formula & system & theory & remark & result \\
\hline
Rh(Me-amd)(CO)2 adsorbed on Rh(111) precovered with 5.7 NH per nm² & 1.57 nm² cell, Me-amd: N,N'-dimethylacetamidinate & rev-vdW-DF2 & this method missed its lab check on clean surfaces & adsorption energy, with more negative values meaning stronger binding -2.35 eV \\
RuCl2(CO)3 adsorbed on Al-precovered Ru(0001) with 13.8 Al atoms per nm² & 1.02 nm² surface supercell & r2SCAN+rVV10//rev-vdW-DF2 & the same calculation in rev-vdW-DF2 missed its lab check on clean surfaces; an adsorbed state may be short-lived; it may split as it lands & adsorption energy, with more negative values meaning stronger binding -3.86 eV; change in adsorbate binding energy from the clean surface (positive = weakened, negative = strengthened) 1.51 eV \\
N$_2$H$_4$ adsorbate on the clean (0001) surface of titanium & adsorbed without dissociation, 0.84/nm² & r2SCAN+rVV10 & this method missed its lab check; the slab's magnetism is unchecked; the slab's magnetism is probably much exaggerated; at best metastable, as a reacted form is lower in r2SCAN+rVV10 & E$_{ad}$ (negative values indicate attraction to the surface) -1.41 eV \\
Mo(CH$_2$CHCHCH$_2$)$_3$ adsorbed on Mo(110) already carrying 11.4 H adatoms per square nanometre & surface cell area 1.75 nm² & rev-vdW-DF2 & this method missed its lab check on clean surfaces & adsorption energy, with more negative values meaning stronger binding -3.19 eV \\